{"compound": "La3Pt2Zn4", "space_group": "C2/m, #12", "system": "Cu-on-Pt substitution (Cu_{Pt}), substituted fraction x = 1/6", "method": "r²SCAN", "DOS near E_F (about ±0.4 eV) [states/eV per atom]": 0.727}
{"compound": "AlB2", "space_group": "P6/mmm", "system": "Cr substituting for Al, 12.5% Cr", "method": "optPBE-vdW", "DOS near E_F (about ±0.4 eV) [states/eV per atom]": 0.196, "spin polarization near the Fermi level [%]": -5.72}
{"compound": "AlO4W", "space_group": "Cmmm, #65", "system": "Mo-on-W substitution (Mo_{W}), substituted fraction x = 1/4", "method": "HSE", "remark": "doubtful: the cell's symmetry or starting geometry may have kept it from a lower structure", "DOS near E_F (about ±0.4 eV) [states/eV per atom]": 0.027}
{"compound": "Zr10Ga6C", "space_group": "P-31m", "system": "Ti substituting for Zr (site 3 of 3), 10% Ti", "method": "HSE", "DOS near E_F (about ±0.4 eV) [states/eV per atom]": 0.567}
{"compound": "HfZrIr2Ni2", "space_group": "Pm", "method": "GGA-PBEsol", "DOS near E_F (about ±0.4 eV) [states/eV per atom]": 0.740, "ΔH_mix relative to HfIrNi (Cmcm) and ZrIrNi (Cmcm) [meV/atom]": 0.417}
{"compound": "In2Pt3", "space_group": "P63/mmc, #194", "system": "Cd-on-In substitution (Cd_{In}) (site 2 of 3), substituted fraction x = 1/16", "method": "r²SCAN+SOC", "DOS near E_F (about ±0.4 eV) [states/eV per atom]": 0.304}
{"compound": "Ag6Ca2Zn", "space_group": "P-3m1, #164", "system": "Ni-on-Ag substitution (Ni_{Ag}), substituted fraction x = 1/18", "method": "HSE", "DOS near E_F (about ±0.4 eV) [states/eV per atom]": 0.311}
{"compound": "Pd3Pt4", "space_group": "Immm, #71", "method": "SOGGA", "DOS near E_F (about ±0.4 eV) [states/eV per atom]": 1.626}